Relaxed structures from a DFT study of an In vacancy near the interface of Al2O3 on cation-terminated In0.5Ga0.5As(001)

They can include metastable forms and reference structures, such as a clean host or a free molecule. Learned potentials proposed many of the starting structures, and made any amorphous part.

A periodic cell (Al58As48Ga28H2In27O98, charge -3), relaxed in r2SCAN:
261
Lattice="11.849 0 0 0 11.7451 0 0.4268 0.5867 31.418" pbc="T T T"
Ga 2.292 2.726 0.052
Ga 9.043 3.085 0.075
In 6.457 5.669 0.093
O 7.892 10.569 0.2
In 11.422 6.62 0.296
In 6.129 0.014 0.526
Ga 2.878 9.159 0.886
Ga 9.068 9.32 0.962
As 4.381 4.608 1.507
As 7.685 1.761 1.701
As 10.274 4.674 1.658
As 10.72 10.892 1.745
As 1.371 1.254 1.765
As 7.584 7.487 1.781
As 1.578 7.407 1.881
As 4.433 10.586 2.072
In 0.183 3.163 3.009
In 5.991 3.287 3.069
Ga 9.146 0.264 3.194
Ga 3.192 6.013 3.159
Ga 8.923 6.051 3.238
In 0.095 9.173 3.228
Ga 2.983 0.402 3.336
In 6.047 8.951 3.316
As 1.734 4.606 4.633
As 4.496 1.796 4.707
As 10.36 1.856 4.69
As 7.578 4.614 4.733
As 10.349 7.586 4.659
As 7.68 10.534 4.663
As 4.36 7.573 4.753
As 1.731 10.53 4.792
In 6.058 0.244 6.111
In 11.92 0.305 6.108
Ga 3.076 3.197 6.141
In 0.14 6.117 6.065
Ga 9.001 9.055 6.122
Ga 8.983 3.197 6.179
In 6.01 6.125 6.16
Ga 3.051 9.07 6.22
As 1.703 1.73 7.632
As 10.372 4.688 7.621
As 7.624 7.61 7.635
As 10.349 10.546 7.617
As 7.624 1.712 7.658
As 4.416 4.662 7.658
As 1.683 7.574 7.654
As 4.451 10.552 7.652
Ga 8.995 0.246 9.089
Ga 3.065 0.268 9.08
In 6.028 3.197 9.094
In 11.95 3.199 9.081
Ga 3.059 6.124 9.092
Ga 9.007 6.147 9.066
In 6.027 9.07 9.102
In 11.927 9.069 9.073
As 4.421 1.739 10.581
As 10.361 1.718 10.583
As 1.679 4.689 10.579
As 7.641 4.689 10.562
As 4.433 7.571 10.582
As 10.356 7.589 10.59
As 1.676 10.542 10.554
As 7.634 10.527 10.589
In 6.063 0.298 12.021
Ga 3.046 3.224 11.999
Ga 9.007 3.226 12.007
Ga 3.018 9.037 11.966
Ga 8.976 9.036 12.032
In 11.949 0.248 12.062
In 6.061 6.138 12.065
In 11.951 6.139 12.082
As 4.406 10.503 13.367
As 1.668 1.814 13.494
As 7.644 1.81 13.5
As 4.427 4.654 13.501
As 10.326 10.485 13.511
As 10.371 4.64 13.564
As 1.68 7.641 13.564
As 7.667 7.578 13.591
Ga 3.085 12.014 14.751
Ga 9.001 0.291 14.894
Ga 3.064 6.117 14.94
In 6 9.134 14.893
In 5.981 3.189 15.012
In 11.946 3.211 15.109
Ga 9.029 6.064 15.074
In 11.816 8.986 15.068
As 1.615 10.703 16.215
As 4.503 1.47 16.344
As 7.467 10.766 16.311
As 4.511 7.563 16.389
As 10.378 1.579 16.511
As 7.653 4.537 16.543
As 1.78 4.708 16.503
As 10.391 7.435 16.698
Ga 2.914 9.058 17.406
Ga 8.77 9.117 17.497
Ga 3.079 2.91 17.642
In 6.424 6.442 17.804
In 0.435 0.481 18.032
Ga 8.888 2.822 18.014
O 1.547 8.002 18.154
In 6.095 0.402 18.286
In 0.51 6.186 18.321
O 7.393 8.165 18.391
O 1.633 2.119 18.601
O 7.868 1.495 18.933
O 4.352 3.329 18.952
H 9.657 3.703 19.035
O 2.835 10.032 19.087
O 8.766 10.175 19.118
O 3.384 6.011 19.512
O 4.351 0.704 19.609
Al 1.381 8.994 19.584
O 5.746 10.25 19.677
O 0.742 4.613 19.778
Al 4.599 4.833 19.8
O 6.09 5.826 19.798
Al 7.244 9.3 19.76
O 11.528 9.336 19.822
O 11.691 11.764 19.97
Al 1.173 2.947 20.091
Al 10.218 10.645 20.131
Al 4.063 10.791 20.151
O 11.814 6.948 20.463
Al 4.405 2.243 20.597
Al 8.032 1.473 20.758
O 11.487 2.5 20.84
O 6.3 2.213 20.893
O 2.299 8.316 20.936
Al 3.12 6.803 21
O 9.597 0.484 21.111
O 2.626 2.921 21.1
O 7.224 8.204 21.185
Al 0.473 5.504 21.263
Al 11.037 8.332 21.329
O 4.772 4.019 21.386
Al 6.229 6.708 21.371
O 9.621 9.519 21.388
O 8.595 3.089 21.514
Al 11.456 0.845 21.655
O 3.22 10.618 21.794
Al 6.739 3.678 21.93
O 7.367 11.922 21.919
Al 10.319 3.278 21.975
O 2.143 5.653 21.987
O 4.577 6.919 21.974
O 4.335 1.18 22.188
O 10.972 4.907 22.245
O 1.279 0.928 22.408
O 6.949 5.429 22.368
Al 3.089 4.076 22.454
O 9.931 7.38 22.46
Al 8.53 8.542 22.486
O 0.377 9.04 22.501
Al 2.192 9.242 22.462
Al 6.01 1.058 22.65
Al 9.014 11.485 22.811
Al 2.895 12.091 22.849
O 10.902 11.412 22.998
O 11.032 2.307 23.274
O 6.552 2.667 23.364
Al 10.28 6.029 23.516
O 1.625 3.745 23.611
O 2.916 8.097 23.619
O 8.573 9.953 23.643
O 4.19 4.741 23.708
Al 1.07 2.054 23.831
Al 3.836 6.554 23.832
O 7.642 7.678 23.806
Al 11.839 10.203 23.806
O 8.887 1.135 23.956
O 1.827 10.326 24.045
Al 7.258 5.995 24.071
O 8.953 5.164 24.25
O 2.824 1.279 24.379
O 11.766 6.353 24.441
O 6.219 12.176 24.394
Al 7.381 1.748 24.609
Al 1.198 5.109 24.741
O 5.346 6.837 24.688
Al 10.32 1.697 24.971
Al 8.192 8.93 25.085
Al 2.423 8.965 25.095
O 2.644 5.962 25.219
O 11.004 9.511 25.174
O 12.108 1.488 25.277
Al 5.062 4.589 25.257
O 6.808 4.767 25.255
O 6.378 9.54 25.367
O 9.47 7.543 25.555
Al 11.408 7.763 25.717
O 10.271 3.384 25.831
Al 8.549 4.148 25.76
Al 3.721 1.434 25.922
Al 5.43 8.158 25.891
Al 6.127 11.21 25.907
O 7.903 2.507 26.028
O 4.667 2.989 25.969
O 1.252 8.314 26.196
O 3.753 8.723 26.196
O 9.772 0.505 26.327
O 1.075 4.303 26.314
O 4.601 11.773 26.544
O 8.604 9.715 26.655
Al 10.308 10.494 26.659
Al 0.755 0.996 26.879
O 4.553 5.372 26.855
O 12.16 11.086 26.879
Al 2.658 5.111 27.022
O 2.409 1.468 27.134
Al 11.479 3.633 27.123
O 11.144 6.571 27.058
Al 9.376 6.668 27.09
O 6.591 7.48 27.078
O 6.991 12.047 27.242
O 8.68 5.08 27.285
Al 8.48 1.315 27.471
Al 2.645 8.098 27.619
Al 4.882 3.663 27.761
O 11.592 2.041 27.912
O 1.935 6.456 27.962
Al 7.639 8.89 28.04
O 10.85 9.416 28.12
O 3.15 3.82 28.172
Al 5.596 6.381 28.159
O 4.189 7.56 28.415
O 6.035 9.737 28.382
Al 5.437 12.068 28.426
O 4.933 2.073 28.461
O 8.421 2.707 28.54
O 6.19 4.692 28.538
Al 12.123 6.219 28.457
O 8.868 7.513 28.482
Al 0.461 10.321 28.458
O 11.726 4.515 28.677
O 2.043 9.5 28.656
Al 3.099 1.937 28.768
Al 7.92 4.297 28.78
O 9.349 12.179 28.953
O 3.706 11.908 29.184
Al 10.901 1.179 29.39
Al 5.179 8.629 29.439
O 8.489 9.61 29.448
Al 10.013 8.526 29.46
O 12.052 11.639 29.519
O 11.483 7.236 29.672
O 6.212 7.197 29.764
O 1.803 2.322 29.914
Al 2.9 10.557 29.897
Al 8.168 11.243 29.866
O 6.556 12.007 29.878
Al 0.514 3.528 30.044
O 10.827 2.651 30.516
O 8.302 4.801 30.474
O 4.184 9.436 30.584
H 4.152 3.204 30.853
O 1.346 4.58 31.155
O 10.404 8.787 31.197
O 2.086 10.715 31.403

A periodic cell (Al58As48Ga28H2In27O98, charge +3), relaxed in r2SCAN:
261
Lattice="11.849 0 0 0 11.7451 0 0.4268 0.5867 31.418" pbc="T T T"
In 6.533 5.754 0.028
Ga 9.143 3.369 0.192
In 11.571 6.68 0.213
Ga 2.702 3.246 0.297
O 8.242 10.688 0.29
In 6.272 0.015 0.527
Ga 3.016 9.265 0.849
Ga 9.306 9.332 1.015
As 4.357 4.83 1.465
As 7.64 1.926 1.64
As 1.575 1.548 1.696
As 10.342 4.865 1.702
As 7.644 7.541 1.732
As 1.511 7.671 1.84
As 4.496 10.694 2.054
In 11.442 9.349 2.884
In 0.128 3.226 3.008
In 5.841 3.352 3.069
Ga 3.05 6.174 3.127
In 6.03 8.95 3.246
Ga 2.906 0.406 3.345
Ga 8.901 6.144 3.301
Ga 8.693 0.668 3.461
As 1.468 10.514 4.534
As 1.677 4.683 4.579
As 10.317 7.673 4.645
As 7.614 10.553 4.641
As 4.402 1.829 4.678
As 10.356 1.919 4.686
As 7.498 4.663 4.669
As 4.319 7.627 4.684
In 5.974 0.299 6.122
In 11.895 0.302 6.107
Ga 3.019 3.273 6.127
In 0.087 6.181 6.058
In 5.954 6.176 6.15
Ga 2.884 9.118 6.066
Ga 8.895 3.273 6.177
Ga 8.991 9.099 6.157
As 4.311 10.573 7.528
As 1.644 1.786 7.568
As 7.57 1.754 7.617
As 4.364 4.716 7.618
As 10.312 4.745 7.567
As 1.63 7.633 7.596
As 7.557 7.671 7.59
As 10.304 10.604 7.605
Ga 3.002 0.312 9.052
Ga 8.94 0.298 9.101
In 5.976 3.246 9.084
In 11.887 3.244 9.06
Ga 3.008 6.181 9.078
Ga 8.944 6.2 9.061
In 5.923 9.129 9.051
In 11.88 9.108 9.072
As 4.372 1.771 10.523
As 10.317 1.767 10.546
As 1.625 4.731 10.524
As 7.592 4.73 10.523
As 4.383 7.62 10.539
As 10.312 7.625 10.55
As 1.63 10.585 10.514
As 7.558 10.562 10.524
In 6.016 0.341 12.015
Ga 3.002 3.26 11.983
Ga 8.967 3.272 12.009
Ga 2.971 9.077 11.967
Ga 8.919 9.079 12.017
In 11.907 0.292 12.059
In 6.02 6.188 12.057
In 11.911 6.173 12.081
As 4.372 10.539 13.331
As 7.608 1.842 13.461
As 1.632 1.851 13.459
As 4.392 4.688 13.454
As 10.336 4.675 13.536
As 1.645 7.67 13.531
As 10.286 10.52 13.469
As 7.635 7.613 13.554
Ga 3.058 0.303 14.754
Ga 8.973 0.333 14.899
Ga 3.042 6.148 14.942
In 5.966 9.174 14.887
In 5.958 3.236 15.005
In 11.911 3.24 15.114
Ga 9.008 6.104 15.089
In 11.778 9.02 15.062
As 1.59 10.723 16.184
As 4.508 1.492 16.307
As 7.442 10.792 16.288
As 4.497 7.59 16.363
As 10.366 1.6 16.495
As 7.638 4.563 16.522
As 1.77 4.713 16.475
As 10.386 7.466 16.679
Ga 2.902 9.086 17.396
Ga 8.758 9.142 17.506
Ga 3.083 2.909 17.646
In 6.415 6.47 17.801
In 0.436 0.482 18.035
Ga 8.88 2.833 18.024
O 1.536 8.028 18.125
In 6.1 0.408 18.324
In 0.571 6.19 18.353
O 7.38 8.191 18.381
O 1.63 2.124 18.576
O 7.876 1.496 18.932
O 4.364 3.336 18.928
H 9.644 3.738 19.021
O 2.825 10.055 19.064
O 8.761 10.192 19.114
O 3.372 6.015 19.494
O 4.351 0.716 19.589
Al 1.376 9.005 19.574
O 5.754 10.277 19.666
O 0.754 4.603 19.77
Al 4.598 4.843 19.779
O 6.087 5.839 19.777
Al 7.244 9.312 19.772
O 11.517 9.327 19.801
O 11.703 11.754 19.962
Al 1.181 2.938 20.082
Al 10.22 10.641 20.127
Al 4.058 10.799 20.14
O 11.838 6.944 20.449
Al 4.409 2.25 20.584
Al 8.055 1.472 20.763
O 11.5 2.487 20.837
O 6.31 2.2 20.899
O 2.314 8.323 20.911
Al 3.129 6.807 20.99
O 9.621 0.483 21.126
O 2.641 2.913 21.076
O 7.231 8.214 21.192
Al 0.494 5.498 21.255
Al 11.041 8.327 21.312
O 4.786 4.025 21.363
Al 6.243 6.711 21.354
O 9.629 9.527 21.393
O 8.607 3.088 21.511
Al 11.474 0.834 21.649
O 3.226 10.62 21.785
Al 6.753 3.691 21.908
O 7.389 11.933 21.936
Al 10.336 3.272 21.961
O 2.161 5.649 21.986
O 4.591 6.902 21.969
O 4.338 1.194 22.181
O 10.991 4.899 22.232
O 1.286 0.924 22.417
Al 3.114 4.065 22.424
O 6.966 5.438 22.358
Al 2.205 9.234 22.444
O 9.949 7.383 22.462
Al 8.545 8.549 22.492
O 0.386 9.048 22.476
Al 6.019 1.086 22.619
Al 9.024 11.501 22.825
Al 2.909 12.092 22.83
O 10.911 11.443 23.051
O 11.059 2.325 23.285
O 6.546 2.703 23.362
Al 10.301 6.012 23.485
O 1.665 3.737 23.593
O 2.928 8.065 23.593
O 4.21 4.712 23.702
O 8.602 9.966 23.665
Al 1.097 2.057 23.835
Al 3.884 6.534 23.795
O 7.672 7.683 23.829
Al 11.852 10.191 23.79
O 8.885 1.178 23.974
Al 7.257 5.997 24.062
O 1.837 10.293 24.052
O 8.97 5.177 24.257
O 6.221 0.466 24.387
O 2.821 1.244 24.388
O 11.793 6.332 24.433
Al 7.37 1.793 24.597
Al 1.268 5.117 24.695
O 5.401 6.787 24.672
Al 10.361 1.711 24.916
Al 2.448 8.928 25.063
Al 8.234 8.931 25.091
Al 5.082 4.524 25.234
O 2.703 5.959 25.237
O 11.029 9.489 25.174
O 12.136 1.596 25.34
O 6.829 4.745 25.261
O 6.42 9.536 25.377
O 9.498 7.552 25.579
Al 8.56 4.162 25.735
Al 11.421 7.726 25.674
O 10.256 3.378 25.842
Al 5.492 8.127 25.834
Al 6.123 11.206 25.844
Al 3.727 1.37 25.91
O 4.662 2.936 25.991
O 7.865 2.509 26.086
O 3.803 8.632 26.14
O 1.27 8.31 26.213
O 9.797 0.504 26.299
O 1.158 4.258 26.264
O 4.616 11.721 26.542
Al 10.323 10.488 26.623
O 8.635 9.714 26.693
O 12.154 11.111 26.808
Al 0.76 1.013 26.916
O 4.582 5.273 26.89
Al 11.553 3.643 27.027
Al 2.702 4.997 27.019
O 11.173 6.536 27.047
Al 9.404 6.679 27.096
O 6.623 7.495 27.093
O 2.439 1.401 27.181
O 7.019 11.986 27.229
Al 8.469 1.242 27.316
O 8.707 5.083 27.287
Al 2.754 7.92 27.5
Al 4.931 3.59 27.767
O 1.993 6.352 27.945
O 11.573 2.075 27.962
Al 5.651 6.338 28.126
Al 7.657 8.907 28.072
O 10.913 9.441 28.124
Al 0.673 10.073 28.135
O 3.171 3.697 28.257
Al 12.174 6.193 28.421
O 4.249 7.471 28.398
Al 5.555 11.94 28.442
O 5.062 2.004 28.483
O 8.741 2.733 28.532
O 6.268 4.635 28.545
O 8.912 7.521 28.506
O 2.199 9.286 28.521
O 6.033 9.785 28.474
O 11.851 4.47 28.641
Al 3.23 1.835 28.767
Al 8.001 4.33 28.76
O 9.457 12.181 28.946
Al 10.224 1.982 29.15
O 3.85 11.849 29.193
O 1.102 11.324 29.338
Al 10.081 8.545 29.443
Al 5.136 8.608 29.422
O 8.544 9.6 29.509
O 11.499 7.199 29.646
Al 2.846 10.534 29.673
O 6.243 7.225 29.751
Al 8.368 11.239 29.943
O 6.749 11.987 29.922
O 1.727 1.983 29.961
Al 0.68 3.529 30.019
O 8.339 4.838 30.467
O 4.027 9.399 30.54
O 10.836 2.905 30.555
H 4.147 3.147 30.735
As 0.981 12.262 30.914
O 1.566 4.603 31.043
O 10.633 8.947 31.144
O 2.306 11.127 31.365

A periodic cell (Al58As48Ga28H2In27O98, charge +2, net moment 1 μB), relaxed in r2SCAN:
261
Lattice="11.849 0 0 0 11.7451 0 0.4268 0.5867 31.418" pbc="T T T"
In 6.582 5.753 0.052
Ga 9.083 3.295 0.176
In 11.561 6.68 0.247
O 8.34 10.706 0.329
Ga 3.061 3.273 0.411
In 6.373 0.015 0.621
Ga 3.042 9.25 0.916
Ga 9.39 9.344 1.074
As 4.484 4.911 1.604
As 1.719 1.608 1.654
As 10.319 4.824 1.664
As 7.697 7.555 1.739
As 7.62 1.954 1.756
As 1.517 7.662 1.875
As 4.551 10.668 2.075
In 0.141 3.211 2.945
In 11.478 9.337 2.942
In 5.871 3.359 3.194
Ga 3.054 6.19 3.198
Ga 2.946 0.39 3.341
Ga 8.943 6.135 3.299
In 6.07 8.924 3.278
Ga 8.703 0.673 3.524
As 1.675 4.65 4.579
As 1.499 10.525 4.554
As 4.403 1.811 4.722
As 10.404 1.917 4.686
As 7.555 4.683 4.719
As 4.346 7.633 4.729
As 10.336 7.66 4.676
As 7.637 10.543 4.676
In 11.92 0.305 6.128
Ga 3.017 3.261 6.148
In 0.11 6.162 6.071
Ga 2.911 9.127 6.092
In 5.991 0.29 6.154
Ga 8.946 3.275 6.194
In 5.981 6.174 6.188
Ga 9.011 9.091 6.183
As 1.653 1.785 7.603
As 7.601 1.756 7.623
As 4.375 4.704 7.629
As 10.341 4.741 7.6
As 1.648 7.631 7.603
As 7.575 7.675 7.624
As 4.329 10.573 7.562
As 10.327 10.6 7.62
Ga 3.017 0.312 9.069
Ga 8.957 0.294 9.105
In 5.993 3.237 9.089
In 11.9 3.239 9.092
Ga 3.024 6.178 9.079
Ga 8.961 6.195 9.073
In 5.936 9.125 9.077
In 11.9 9.1 9.082
As 4.388 1.77 10.538
As 1.643 4.735 10.537
As 7.602 4.728 10.532
As 1.643 10.584 10.527
As 7.573 10.566 10.537
As 10.323 1.758 10.566
As 4.391 7.611 10.553
As 10.324 7.623 10.561
In 6.028 0.338 12.019
Ga 3.014 3.262 11.982
Ga 8.97 3.266 12.01
Ga 2.98 9.073 11.967
Ga 8.928 9.074 12.013
In 11.916 0.284 12.065
In 6.027 6.179 12.061
In 11.921 6.172 12.082
As 4.38 10.536 13.335
As 7.61 1.843 13.473
As 1.64 1.852 13.46
As 4.396 4.686 13.465
As 10.341 4.674 13.535
As 1.649 7.672 13.538
As 10.289 10.514 13.473
As 7.637 7.615 13.557
Ga 3.062 0.302 14.737
Ga 8.975 0.325 14.884
Ga 3.041 6.147 14.933
In 5.967 9.167 14.885
In 5.953 3.227 15.002
In 11.919 3.245 15.1
Ga 9.005 6.098 15.069
In 11.777 9.015 15.056
As 1.596 10.719 16.171
As 4.495 1.49 16.31
As 7.447 10.787 16.287
As 4.492 7.586 16.365
As 10.362 1.607 16.477
As 7.635 4.564 16.514
As 1.764 4.726 16.478
As 10.373 7.46 16.675
Ga 2.891 9.079 17.387
Ga 8.745 9.132 17.493
Ga 3.074 2.922 17.627
In 6.41 6.465 17.789
In 0.432 0.497 17.987
Ga 8.878 2.842 17.996
O 1.523 8.024 18.127
In 6.094 0.408 18.284
In 0.516 6.2 18.322
O 7.371 8.182 18.385
O 1.624 2.131 18.568
O 7.867 1.508 18.91
O 4.358 3.346 18.922
H 9.646 3.732 19.008
O 2.812 10.053 19.056
O 8.748 10.181 19.11
O 3.385 6.033 19.491
O 4.349 0.719 19.575
Al 1.364 9.007 19.569
O 5.736 10.268 19.662
O 0.747 4.617 19.761
Al 4.599 4.852 19.77
O 6.096 5.837 19.78
Al 7.227 9.312 19.763
O 11.505 9.331 19.811
O 11.684 11.755 19.911
Al 1.172 2.95 20.067
Al 10.206 10.638 20.103
Al 4.046 10.804 20.12
O 11.819 6.956 20.449
Al 4.405 2.26 20.556
Al 8.054 1.484 20.731
O 11.489 2.495 20.827
O 6.306 2.214 20.885
O 2.302 8.336 20.915
Al 3.125 6.824 20.98
O 9.62 0.494 21.094
O 2.638 2.926 21.06
Al 0.486 5.512 21.242
O 7.219 8.224 21.2
Al 6.24 6.716 21.349
Al 11.027 8.338 21.317
O 4.781 4.038 21.359
O 9.616 9.554 21.406
O 8.599 3.1 21.497
Al 11.464 0.818 21.58
O 3.198 10.642 21.766
Al 10.327 3.282 21.95
Al 6.747 3.706 21.893
O 7.393 11.938 21.897
O 2.156 5.671 21.978
O 4.586 6.908 21.968
O 4.338 1.206 22.156
O 10.975 4.915 22.217
O 1.254 0.942 22.358
Al 3.109 4.076 22.407
O 6.96 5.45 22.366
Al 2.191 9.255 22.443
O 9.922 7.394 22.455
Al 8.527 8.565 22.5
O 0.372 9.043 22.488
Al 6.023 1.095 22.575
Al 9.029 11.496 22.793
Al 2.881 12.135 22.769
O 10.912 11.45 23.016
O 11.046 2.382 23.301
O 6.535 2.717 23.345
O 1.629 3.761 23.536
Al 10.272 6.017 23.471
O 2.947 8.105 23.592
O 4.197 4.714 23.709
O 8.59 9.98 23.675
Al 1.046 2.081 23.784
Al 3.888 6.555 23.775
Al 11.83 10.198 23.791
O 8.906 1.19 23.925
O 7.676 7.691 23.851
Al 7.24 6.006 24.075
O 1.81 10.314 24.051
O 6.264 0.461 24.325
O 2.76 1.333 24.296
O 8.956 5.185 24.275
O 11.756 6.352 24.421
Al 7.395 1.79 24.541
Al 1.224 5.132 24.624
O 5.396 6.806 24.669
Al 10.347 1.73 24.915
Al 8.23 8.948 25.111
Al 2.444 8.961 25.061
Al 5.078 4.49 25.232
O 2.658 5.99 25.177
O 11.004 9.499 25.181
O 12.122 1.576 25.31
O 6.813 4.74 25.266
O 6.417 9.539 25.396
O 9.489 7.561 25.622
Al 11.404 7.727 25.686
Al 3.662 1.369 25.802
Al 8.549 4.153 25.753
Al 5.484 8.133 25.844
Al 6.046 11.222 25.769
O 10.256 3.395 25.877
O 7.857 2.484 26.045
O 4.583 2.932 26.014
O 1.151 4.269 26.192
O 1.258 8.316 26.19
O 3.789 8.635 26.154
O 4.457 11.643 26.249
O 9.764 0.494 26.265
Al 10.311 10.493 26.643
O 8.627 9.718 26.728
O 12.121 11.11 26.838
Al 0.708 1.015 26.898
Al 2.675 5.11 26.868
O 4.541 5.269 26.856
Al 11.585 3.658 27.047
O 2.416 1.365 27.132
O 11.156 6.477 27.059
Al 9.385 6.656 27.12
O 6.602 7.496 27.116
O 6.927 11.974 27.208
Al 8.437 1.213 27.303
O 8.651 5.075 27.315
Al 2.735 7.95 27.505
Al 4.813 3.541 27.795
O 11.555 2.078 27.946
O 1.974 6.387 27.895
Al 5.622 6.313 28.124
Al 7.681 8.894 28.107
O 3.035 3.844 28.243
O 10.914 9.446 28.164
Al 0.653 10.126 28.202
Al 12.175 6.189 28.436
O 4.237 7.478 28.397
O 4.955 1.914 28.484
O 8.677 2.694 28.485
O 6.183 4.573 28.524
O 8.916 7.518 28.527
O 2.114 9.216 28.589
O 6.064 9.776 28.564
Al 5.718 11.747 28.584
Al 3.287 1.361 28.678
O 12.112 4.431 28.664
Al 7.927 4.275 28.768
O 9.45 12.156 28.876
O 3.974 11.527 29.093
Al 10.197 1.988 29.16
O 1.236 11.389 29.319
Al 1.748 3.769 29.499
Al 10.094 8.53 29.476
Al 5.136 8.559 29.467
O 8.561 9.589 29.555
O 11.478 7.163 29.67
Al 2.821 10.403 29.744
O 6.226 7.167 29.761
O 2.071 1.966 29.892
Al 8.468 11.238 29.994
O 6.839 11.984 29.993
O 8.252 4.808 30.468
O 4.005 9.286 30.607
O 10.53 2.723 30.668
O 2.095 4.666 30.916
As 1.149 0.688 30.956
H 4.562 3.1 30.959
O 10.676 8.959 31.16
O 2.371 11.139 31.385
